{"compound": "V2Ca2BaO8", "space_group": "R-3", "method": "DFT-r2SCAN", "B_0 [GPa]": 89}
{"compound": "TiLi4S4", "space_group": "I-42m", "method": "r2SCAN+rVV10", "B_0 [GPa]": 29}
{"compound": "Rh5WTi6", "space_group": "Cmmm", "method": "DFT-r2SCAN", "magnetic moment [μ_B/atom]": 0.00}
{"compound": "V3CaO8", "space_group": "C2/m", "method": "DFT-HSE06", "calculated minimum direct band gap [eV]": 2.65, "crystallographic density D_x [g/cm3]": 3.31, "ΔE vs. competing phases [meV atom⁻¹]": 18}
{"compound": "monoclinic HfO2", "space_group": "P21/c", "system": "interstitial Mg", "method": "the study of a defect (r2SCAN, against HSE06's band edges, with one trapped carrier's self-interaction removed)", "E_f(defect) at E_F = (E_V + E_C)/2 for the most favorable chemical potentials [eV]": 0.12, "formation energy of the interstitial with the Fermi level at midgap, referenced to the pure element [eV]": -0.15}
{"compound": "Al5Zn12Ca2", "space_group": "R-3m", "method": "DFT-r2SCAN", "elongation of the equilibrium crystal shape": 1.07, "Wulff shape flatness": 1, "percentage area of the main crystallographic form in the equilibrium habit [%]": 33, "weighted surface energy of the Wulff shape [J m-2]": 0.916, "formation energy of a 5 nm nanoparticle [eV atom⁻¹]": -0.068, "sphericity Ψ of the equilibrium particle shape": 0.96}
{"compound": "SnZrSrBaO6(211) slab", "space_group": "F-43m", "method": "r2SCAN+rVV10", "surface formation energy [J m-2]": 1.73}
{"compound": "cubic WCaBa2O6", "method": "r2SCAN+U, scaled to measurement", "r2SCAN+U-derived photon energy of Mn(II) emission [eV]": 1.92}
{"compound": "KTl3Se2", "space_group": "C2/m", "method": "r2SCANh", "calculated minimum direct band gap [eV]": 1.75, "calculated band-gap energy (incl. SOC) [eV]": 0.84, "crystallographic density D_x [g/cm3]": 6.71, "ΔE vs. competing phases [meV atom⁻¹]": 25}
{"compound": "CdC6O4N2H2", "space_group": "P21/c", "method": "r2SCAN+rVV10", "shear modulus of elasticity [GPa]": 11, "E [GPa]": 29}
{"compound": "CuLaSb2(101) slab", "space_group": "P4/nmm", "method": "r2SCAN+rVV10", "surface formation energy [J m-2]": 0.94}
{"compound": "Ba8AuSb5", "space_group": "I-4", "system": "neutral Ba vacancy, Ba-rich", "method": "r2SCAN+rVV10", "formation energy [eV]": 3.53}
{"compound": "Mg2RhCu3", "space_group": "R-3m", "system": "(10-17) surface", "method": "DFT-r2SCAN", "work function [eV]": 3.90}
{"compound": "CaMgTl", "space_group": "Pnma", "method": "r2SCAN+rVV10", "heat of formation [eV atom⁻¹]": -0.38}
{"compound": "Hf4CaSr3O12(102) slab", "space_group": "P4/mmm", "method": "DFT-r2SCAN", "surface formation energy [J m-2]": 1.37}
{"compound": "NaGaO2", "space_group": "R-3m", "method": "DFT-r2SCAN", "shear modulus of elasticity [GPa]": 84, "E [GPa]": 210}